Calculated properties

Compound, Space group, Case, Method, Remark, Result
Au2ZnAt4, I-42m, "(101) slab, 5.7-Å-thick slab", HSEsol, -, calculated Eg 3.04 eV
nickel gallium arsenide (Ni7GaAs2), I4/mmm, "phosphorus dopant on an arsenic site (P_As), on 1 of 10 sublattice sites", SG4, doubtful: it includes the strain energy of another functional's geometry, substitutional energy -1.04 eV
Ag2CuSbS4, I-42m, "iodine dopant on a sulfur site (I_S), on 1 of 16 sublattice sites", DFT-PBEsol, -, substitutional energy 0.04 eV
Ti2TaRu3 intermetallic, Cmmm, "(010) slab, 13.0-Å-thick slab", DFT (r2SCAN), -, workfunction 4.58 eV
half-Heusler NbIrGe, -, "neutral iridium antisite on the germanium site (Ir_Ge), 48-atom supercell, elemental reference states", GAM, -, defect formation enthalpy ΔHf 3.73 eV
silver copper fluoride (AgCuF6), R-3, "zinc dopant on a copper site (Zn_Cu), on 1 of 4 sublattice sites", SCAN+rVV10, "doubtful: the moment doesn't fit the electron count, so bands are partly filled on this k-mesh", total magnetization of the cell 2.074 μ_B; largest local magnetic moment (spin contribution) 0.524 μ_B
SrCaPtAl intermetallic, R3m, -, MACE-MPA-0 (machine-learned potential), -, K0 27 GPa
C49-TiSi2, -, -, DFT (LDA), -, density of states within about 0.2 eV of the Fermi energy 0.266 states/eV per atom
chalcopyrite CdSiSb2, -, "gallium dopant on a silicon site (Ga_Si), on 1 of 8 sublattice sites", DFT-PBEsol, -, calculated gap between the highest occupied and lowest unoccupied levels 0.000 eV
MoRu6 intermetallic, -, "(001) film, ≈12-Å-thick layer, film plane {210} in the underlying cubic frame, outermost Ru exchanged for Fe", DFT (LDA), -, density of states within about 0.2 eV of the Fermi energy 1.165 states/eV per atom; spin polarization near EF -11.85 %; largest local magnetic moment (spin contribution) 2.279 μ_B
Cr5Fe3, Cmmm, "(010) surface, 9.9 Å film", DFT (r2SCAN), doubtful, calculated Eg 0.00 eV
In2AlGa2As4Bi, C2221, -, DFT (r2SCAN), -, mean separation ⟨d⟩ between gallium and its 4 closest neighbors 2.551 Å
manganese oxide (MnO2), Pnnm, "neutral manganese monovacancy (V_Mn), in the oxygen-rich limit, using a cell of 24 atoms", hybrid DFT (HSE06), doubtful: it includes the strain energy of another functional's geometry, defect formation enthalpy ΔHf 7.61 eV
calcium lead sulfide (CaPb4S5), Immm, "neutral calcium antisite on the lead site (Ca_Pb) (site 2 of 2), 30-atom supercell, elemental reference states", WC, doubtful: it includes the strain energy of another functional's geometry, defect formation enthalpy ΔHf -3.26 eV
BaSbAs2, C2/m, "lead dopant on an antimony site (Pb_Sb), on 1 of 8 sublattice sites", r2SCAN+SOC, doubtful: it includes the strain energy of another functional's geometry, substitutional energy 0.29 eV
CuClI, P-1, "(100) surface, 12.0 Å film", hybrid DFT (HSE06), "doubtful: the run may have ended in a false, metastable or unconverged electronic or spin state", calculated Eg 0.00 eV
Nb4CoNi7, P-3m1, -, DFT (r2SCAN), -, density of states within about 0.4 eV of the Fermi energy 1.324 states/eV per atom
manganese iron germanide (Mn2FeGe), F-43m, "(110) slab, 4.0-Å-thick slab", WC, doubtful: it includes the strain energy of another functional's geometry, surface formation energy 2.48 J m-2
LaAgPb intermetallic, P63mc, "(11-20) slab, 9.7-Å-thick slab", DFT (r2SCAN), -, density of states within about 0.2 eV of the Fermi energy 0.263 states/eV per atom
Al3In2P2Sb3, Imm2, -, DFT (r2SCAN), -, ΔEf -0.35 eV per atom
gamma-TeO2, -, "(100) slab, 8.6-Å-thick slab", DFT-PBEsol, -, ionisation energy 6.45 eV
Al3P2As, P-4m2, "silicon dopant on an aluminum site (Si_Al) (site 4 of 4), on 1 of 24 sublattice sites", HLE16, -, calculated width of the largest electronic gap close to EF 2.287 eV; calculated gap between the highest occupied and lowest unoccupied levels 0.000 eV
Hf2Nb2Zn intermetallic, I4/mmm, "(110) slab, 9.4-Å-thick slab", hybrid DFT (HSE06), -, calculated Eg 0.00 eV
ZrMo2SiC4, P3m1, -, DFT-PBEsol, -, K0 204 GPa